Li3Te2 (space group P4/nmm) by DFT-r2SCAN => average volume per atom 23.7 Å³ per atom